near-interfacial V_O (H added) in SiO$_{2}$/Si(001), 5.3 Å into the amorphous SiO2 from interface 1 by DFT (r2SCAN) (remark: one site in one model; the defect moves or rebonds away from this site; not checked against measurements) -> H binding energy, E$_{F}$ at the bottom of the Si conduction band, reference interstitial H 2.3 Å into amorphous SiO$_{2}$, positive when bound -0.14 eV
monoclinic HfO2 in P21/c, Sn on Hf's site next to interstitial N, charge +2, spin 1/2, about C1 symmetry, nucleus: N with 2 O at 1.34 to 1.37 Å and 4 Hf at 2.38 to 2.94 Å, part of the defect and with the most spin by DD-PBE0 on HSE06 geometries -> ¹⁴N isotropic hyperfine coupling constant 42.0 MHz, nitrogen-14 anisotropic hyperfine parameter (A∥ − a)/2 42.0 MHz, e²Qq/h (¹⁴N) 5.16 MHz, N↑ − N↓ in the atom's Voronoi cell 0.662 electrons
thermal ALD process for Ti5Si3 with TiI4 as the first precursor and SiH3CH3 as the second reactant on Si- and Ti-co-terminated Ti5Si3(0001), doses: 10 Pa for 2 s then 100 Pa for 10 s, with 5 s purges by a mean-field microkinetic model on r²SCAN+rVV10//rev-vdW-DF2 (worse than guessing on published processes) (remark: this model missed its lab check; saturation is unsure, as dense layers rebuild the surface; no growth of Ti5Si3; that may be false, as this functional puts deposition too far uphill) -> net growth per cycle (GPC) of Si at 100 °C 0.00 atoms/nm², net growth per cycle (GPC) of Ti at 100 °C 0.00 atoms/nm²
wurtzite gallium(III) nitride in P6$_{3}$mc, #186, zinc–beryllium complex (Zn$_{Ga}$–Be$_{Ga}$), charge -1, spin 1/2, about C1 symmetry, nucleus: Ga with 4 N at 1.94 to 1.97 Å, 3.45 Å from the atom with the most spin by hybrid DFT (HSE06) (remark: the isotropic part lacks core polarization) -> gallium-69 hyperfine parameter along the principal axis of weakest coupling -14.1 MHz, intermediate-magnitude principal value of the ⁶⁹Ga hyperfine tensor -15.4 MHz, ⁶⁹Ga A-tensor eigenvalue of largest magnitude -15.8 MHz
a-In-Zn-O (cation ratio In:Zn = 1:2), O atom (bonded to 2 In and 2 Zn; 3.29 Å from the defect) at an O vacancy holding one H (charge +1; as H on metal; the missing O was bonded to 2 In and 2 Zn; nearest metals Zn at 1.9 Å, In at 2.1 Å, In at 2.2 Å, Zn at 2.7 Å and Zn at 3.4 Å) by HSE06 on r²SCAN geometries (remark: such values missed their lab check; a learned potential made the glass; includes a lasting rearrangement of the glass) -> ¹⁷O NMR quadrupolar coupling parameter C_Q 2.36 MHz
the aqueous oxidation of the Ge-H bond of GeH(SiH3)2-H (a cluster model of SiGe) by H2SO5, 3 further explicit waters, etchant at 1 mol/L, its parts already together, one-step oxidation by LC-ωPBE-D3(BJ)/SMD//B3LYP-D4 (remark: this method missed its lab check; the change with temperature is unreliable; B3LYP-D4 and ωB97M-V disagree, so the saddle may be misplaced; ωB97M-V's barriers for Ge and SiGe are far above those from measured etch rates) -> log10(k$_{Eyring}$/s⁻¹) per bond at 80 °C with 1 mol/L pre-associated etchant -10.1, log10(k$_{Eyring}$/s⁻¹) per bond at 130 °C with 1 mol/L pre-associated etchant -8.3
amorphous indium gallium zinc oxide with an atomic ratio of In:Ga:Zn = 2:1:3, O atom (bonded to 1 In and 3 Zn; 3.48 Å from the defect) at an O vacancy with one H 2.6 Å away (charge -1; as H on metal; the missing O was bonded to 3 In and 1 Zn; the metals nearest to the vacant site are In at 1.8 Å, Zn at 2.3 Å, In at 2.3 Å, In at 2.6 Å and Zn at 2.8 Å) by HSE06 on r²SCAN geometries (remark: such values missed their lab check; a learned potential made the glass; it may ionize in a larger cell; metals trap two of the electrons, and in HSE06 such forms are almost never as stable as charge +1) -> ¹⁷O NMR quadrupolar coupling parameter C_Q -2.72 MHz
zinc-blende InP in F-43m, P on In's site next to a vacancy of In, charge -1, Cs symmetry, local vibrational mode: the 3rd highest of 10 found about its light atoms by DFT (r2SCAN) (remark: further local modes may be missing) -> harmonic wavenumber 366 cm^-1, harmonic mode frequency ω (64-site supercell, Brillouin zone sampled at one point) 368 cm^-1